Calculated properties

Hf5VC6 (C2/m) was studied in anisotropic Eliashberg theory in r²SCAN, where its Tc within anisotropic Migdal-Eliashberg theory at the r2SCAN level equals 5.0 K.
Ra2ThAu6 (#191) was studied in anisotropic Eliashberg theory in r²SCAN, where its Tc within anisotropic Migdal-Eliashberg theory at the r2SCAN level equals 1.1 K.
Within anisotropic Eliashberg theory in r²SCAN, LaCuGe3 (#107) is found to have a Tc within anisotropic Migdal-Eliashberg theory at the r2SCAN level of 1.9 K.
Ti2Mo2C3 (#166) was studied in anisotropic Eliashberg theory in r²SCAN, where its Tc within anisotropic Migdal-Eliashberg theory at the r2SCAN level equals 7.1 K.
Within anisotropic Eliashberg theory in r²SCAN, ThHg2 (#194) is found to have a Tc within anisotropic Migdal-Eliashberg theory at the r2SCAN level of 0.0 K.
Tb2InGe2 (#127) was studied in anisotropic Eliashberg theory in r²SCAN, where its Tc within anisotropic Migdal-Eliashberg theory at the r2SCAN level equals 2.0 K.
Within anisotropic Eliashberg theory in r²SCAN, LiTb3Ir2 (#164) is found to have a Tc within anisotropic Migdal-Eliashberg theory at the r2SCAN level of 0.0 K.
rocksalt ScSe was studied in anisotropic Eliashberg theory in r²SCAN, where its Tc within anisotropic Migdal-Eliashberg theory at the r2SCAN level equals 10.8 K.